Q: What does one-shot HSE06 on r²SCAN+rVV10 orbitals and geometries give for a slab model of the monoclinic HfO2 (-111) surface (P21/c, free-standing, 6 cation layers) (lutetium doping in the outermost cation plane, 2 Lu in place of Hf plus 1 O vacancy per 44 Å², bare surfaces) (remark: not checked against measurements; the k-mesh can miss a band edge; 4f levels left out)?
A: The ionisation potential of the dopant-side surface is 6.70 eV, the energy from the valence band maximum to the vacuum level at the far face is 7.59 eV, the surface electron affinity on the side of the slab closer to the dopants is 1.55 eV, the electron affinity (EA) at the face farther from the dopants is 2.44 eV and the theoretical electronic band gap (counting any surface states) is 5.15 eV.

Task: estimate the r²SCAN+rVV10 result for the band of the skeletal bend at Hf bonded to seven O (mixed with the skeletal bend at Mo bonded to Cl and four O; 3 modes per cell) at the reacting site after the step O-H* + MoO2Cl2 → O-MoO2Cl* + HCl on hydroxylated (-111)-oriented monoclinic HfO2 surface with 2.3 × 10¹⁴ terminal and 2.3 × 10¹⁴ bridging OH per cm² (1.3 nm² per periodic cell) (remark: such values missed their lab check in r2SCAN+rVV10; the product may have lower forms; less sure, as it couples to atoms that were held).
Answer: intensity-weighted band center in the harmonic approximation 514 cm-1 and harmonic frequency of the deuterated isotopologue (D replacing H) 509 cm-1

Task: estimate the r²SCAN+rVV10 result for the reaction Hf(NMe2)4 → Hf(NMe2)3* + NMe2* (dissociative adsorption) on bare β-Si3N4(0001) (in-plane supercell area 1.50 nm²) (remark: other bonds change too).
Answer: zero-point energy correction to the reaction energy from the separated reactants to the product 0.09 eV

Q: What does DFT (r2SCAN) give for an O atom (bonded to 4 In; 3.08 Å from the defect) at interstitial H (charge +1; as a hydroxyl; nearest metals In at 2.6 Å, In at 2.7 Å, Zn at 2.9 Å, In at 2.9 Å and In at 3.1 Å) in amorphous 3:1:1 indium-gallium-zinc oxide (remark: such values missed their lab check; a learned potential made the glass)?
A: The ¹⁷O quadrupole coupling constant (C_Q) is -2.73 MHz and the η (EFG) is 0.59.

Task: estimate the scalar-relativistic PBE0 result for a two-atom system of uncharged Ar and Fe in free space (energies in the center-of-mass system, collision at zero impact parameter, lowest state found) (remark: not checked against measurements).
Answer: classical turning point at 1000 eV 0.4834 Å and classical turning point at 3000 eV 0.3241 Å

Q: What does DFT-PBEsol give for Cl substituting for Al at the Σ3 (112)[1-10] symmetric tilt grain boundary in CsCl-type RhAl (one solute atom per 0.87 nm²) (remark: not checked against measurements)?
A: The impurity segregation energy at the most favourable site with respect to a substitutional lattice site in bulk RhAl (negative = exothermic) is -0.79 eV.

Task: estimate the DD-PBE0 result for oxygen vacancy in amorphous indium–gallium oxide (In:Ga atomic ratio 3:1) (model 2 (180 atoms/cell)) (remark: a learned potential made the glass; not checked against measurements).
Answer: thermodynamic (+2/0) level measured downwards from the conduction band minimum, with the site optimized separately for each charge state -0.25 eV

Task: estimate the r²SCAN+rVV10 result for atomic Cl adsorbed on fluorinated α-Al2O3(0001), with 15.3 bridging F per nm² (coverage 0.73 per nm²).
Answer: closest nonbonded contact between adsorbate Cl and surface F 2.81 Å

Q: What does r²SCAN+rVV10 give for ruthenium atom replacing sulfur in a free-standing 2H-WS2 monolayer (remark: a lower bound, as the guest's own compounds aren't counted; not checked against measurements)?
A: The neutral defect formation energy under W-rich conditions, with μ_Ru referenced to hcp Ru is 3.63 eV and the neutral defect formation energy under S-rich conditions, with μ_Ru referenced to hcp Ru is 4.90 eV.

Task: estimate the DFT (r2SCAN) result for a substitutional Pt impurity (PtGe) in Ge.
Answer: net atomic charge of Pt from Bader analysis, defect charge state 0 -0.80 e and net atomic charge of Pt from Bader analysis, defect charge state -1 -0.89 e

Task: estimate the r²SCAN+rVV10 result for a slab model of the monoclinic Hf0.5Zr0.5O2 (100) surface (P21/c, free-standing, 6 cation layers) (ordering: alternating Hf/Zr planes, surface substitution: O → NH, 1 per face per cell, cell area: 27 Å²) (remark: not checked against measurements).
Answer: mean cation–anion bond length in cation layer 1 (numbered from the surface, average of the two faces) 2.097 Å, mean cation–anion bond length in cation layer 2 (numbered from the surface, average of the two faces) 2.140 Å and mean cation–anion bond length in cation layer 3 (numbered from the surface, average of the two faces) 2.136 Å

Task: estimate the r²SCAN-D4/SMD//B3LYP-D4 result for the cleavage of the Si–Si bond in the Si cluster model Si(OH)3-SiH3 by aqueous H2F3⁻ (3 additional explicit H₂O, etchant at 1 mol L⁻¹, associative reaction path) (remark: this method missed its lab check).
Answer: ΔGRC relative to isolated reactants (T = 25 °C) -0.4 kJ/mol, ΔG_TS1 relative to the sum of the isolated reactants (Si–F bond making, T = 25 °C) 46.8 kJ/mol, free energy ΔG of the reaction intermediate referenced to infinitely separated reactants (adduct, 25 °C) 28.7 kJ/mol, TS2 free energy relative to the sum of the isolated reactants (Si-Si breaking, transfer of 4 H, T = 25 °C) 47.4 kJ/mol and ΔG of the product complex vs. separated reactants (25 °C) -124.4 kJ/mol

Task: estimate the rev-vdW-DF2 on r²SCAN+rVV10 geometries result for individual Ti atom on a free-standing 1H-WS2 membrane with a defect cut from its upper face by removing one W and three S atoms bonded to it (remark: not checked against measurements; leaving the opening costs more).
Answer: permeation barrier through the sheet from the upper side, relative to the adsorption site where the atom lands 0.00 eV, bottom-to-top penetration barrier (Eb) from the as-landed adsorbed state 0.00 eV and activation energy for penetration of the sheet from its lowest-energy site 0.01 eV

Task: estimate the ωB97M-V/SMD//B3LYP-D4 with 12 explicit outer waters plus a DLPNO-CCSD(T) correction found without them result for the aqueous equilibrium [CoCl4(H2O)2]⁻ + Cl⁻ ⇌ [CoCl5(H2O)]²⁻ + H2O (remark: the same calculation in ωB97M-V/SMD missed its lab check; the method's mean absolute error on like measurements is 2.3 log units; a large T1 diagnostic; a closed shell was kept, though an open one is lower; a species may have a lower form).
Answer: log10 of the stability constant at 25 °C -5.0

Q: What does HSE06 on r²SCAN geometries give for an O atom (bonded to 1 In and 2 Zn; 3.80 Å from the defect) at interstitial H (charge -1; as a hydroxyl; nearest metals In at 2.7 Å, In at 2.8 Å, In at 2.9 Å, Ga at 2.9 Å and Ga at 2.9 Å) in amorphous 2:1:1 indium-gallium-zinc oxide (remark: such values missed their lab check; a learned potential made the glass; metals trap two of the electrons, and in HSE06 such forms are almost never as stable as charge +1; includes a lasting rearrangement of the glass; the sign means little, as η is near 1)?
A: The ¹⁷O quadrupole coupling constant (C_Q) is -4.12 MHz.

Q: What does PBEsol ΔSCF on HSE06 geometries give for an N atom (bonded to 3 Si at 1.74 to 1.79 Å; 3.2 Å from the defect's centre; 2.1 Å into the amorphous SiO2 from the interface) at a Si dangling bond (backed by three Si, a centre of the Pb family) (charge -1; 1.0 Å into the Si from the interface) in a stack of nitrogen-containing SiO2 on the (001) surface of silicon (remark: atoms' shifts narrowly missed their lab check; one small model of the interface)?
A: The N 1s CLS vs. the same atom with the defect absent is -0.67 eV, the N 1s core-level shift in the initial-state approximation, with respect to the same atom in the absence of the defect is -0.58 eV and the final-state term of ΔEB(N 1s) relative to the same atom in the defect-free model is -0.09 eV.

Task: estimate the rev-vdW-DF2 result for the surface reaction CH2C(O)CHC(CH2)O_ads → CH2C(O)CHC(CH)O_ads + H_ads on Ru(0001) with 3.9 × 10¹⁴ cm⁻² of preadsorbed CO (slab cell with a surface area of 1.02 nm²) (remark: this method missed its lab check on clean surfaces' barriers).
Answer: intrinsic activation energy of the surface step, from the adsorbed reactant 1.07 eV, Ea of the reverse step, with the products adsorbed apart as the reference 0.58 eV and change in transition-state energy from the clean surface, with both energies relative to the gas 0.23 eV

Q: What does r²SCAN with a full core hole give for an O atom (neighbours Ga at 1.83 Å (which has 4 O), Ga at 1.92 Å (4 O), In at 2.12 Å (5 O); 3.94 Å from the defect) at an O vacancy (charge +2; the missing O was bonded to 1 In and 2 Ga; nearest metals Ga at 1.7 Å, Ga at 1.8 Å, In at 2.1 Å, Ga at 3.0 Å and Ga at 3.2 Å) in amorphous In-Ga oxide (In:Ga = 1:1) (1 eV broadening, energy scale calibrated to ZnO's measured peak) (remark: such values missed their lab check; a learned potential made the glass)?
A: The oxygen K-edge photoabsorption onset (defined by σ reaching 0.25 Mb) is 532.62 eV, the normalized first moment of the O K-edge XAS spectrum over 528–548 eV is 538.54 eV, the O K-edge XAS peak position (1st of 3 peaks) is 535.5 eV, the O K-edge XAS peak position (peak 2 of 3) is 542.8 eV and the O K-edge XANES peak position (peak 3 of 3) is 545.2 eV.

Q: What does RPBE//rev-vdW-DF2 give for the reaction Rh(EtCp)(chd)(g) + 39/2 O3(g) → Rh(s) + C6H6(g) + 7 CO2(g) + 39/2 O2(g) + 11/2 H2O(g) (chd: 1,3-cyclohexadiene) (remark: this method missed its lab check, putting depositions too far uphill)?
A: The reaction energy (electronic) is -69.22 eV, the ΔrG at 200 °C, pi = 1 bar for every gas is -77.63 eV, the ΔrG at 300 °C, pi = 1 bar for every gas is -79.45 eV and the ΔrG at 400 °C, pi = 1 bar for every gas is -81.22 eV.

Q: What does r²SCAN+rVV10 with PBEsol's Born charges and ε∞ give for rutile TiO2 with 2 Al_Ti and 1 V_O per 16-f.u. cell (lowest arrangement found, (101) film strained 50% of the way to the lattice of SnO2, space group P1, the ideal rutile cell's axes, single domain at 0 K and fixed strain) (remark: this method missed its lab check; the rutile cell can't hold a distortion that may lower it; for one orientation of the dopants; seems to include a switch that may be irreversible; the cell is polar, so this may be a frozen ferroelectric's response; r2SCAN+rVV10 missed a lab check of how strain shifts anatase's soft mode; undoped rutile TiO2 comes out much too soft)?
A: The electric-field-induced polarisation at 1 MV/cm along the softer of the two film-normal directions is 27.61 μC/cm2 and the stored energy density at an out-of-plane field of 1 MV/cm in the softer direction is 6.10 J/cm³.

Q: What does r²SCAN+rVV10 give for the reaction CoCp(CO)2 → C7H4CoO2* + H* (by C-H scission; CoCp(CO)2 = dicarbonyl(cyclopentadienyl)cobalt) on W (110), bare (in-plane cell area 1.13 nm²) (remark: this method missed its lab check on barriers)?
A: The energy of the transition state with respect to the separated reactants is -4.19 eV.

Task: estimate the B2GP-PLYP-D3(BJ)//ωB97X-D3(BJ) result for the gas-phase dissociation MoF2(NH2) → MoF(NH2) + F (remark: not checked against measurements).
Answer: bond dissociation energy D_0 5.50 eV

Task: estimate the r²SCAN + Boltzmann transport result for fcc Cu(111) with 5.6 nm⁻² of N, randomly deposited and then annealed (mean of 2 realizations, slab cross-section 89 Å²) (remark: this method missed its lab check; some of the deposited atoms didn't stay).
Answer: surface diffuseness 1 − p (0 = fully specular) 0.870 and slope of film resistivity versus inverse thickness per surface, thick-film limit 10.14 μΩ cm nm

Task: estimate the ωB97M-V//ωB97X-D3(BJ) result for the gas-phase dissociative ionization e⁻ + BaBr → Ba + Br⁺ + 2 e⁻ (remark: not checked against measurements).
Answer: thermodynamic energy threshold E_thr at 0 K 15.57 eV